orthorhombic zinc silicon nitride (Pna2_1), (010)-oriented surface, thickness t = 12.5 Å by LDA -> ionisation energy 6.23 eV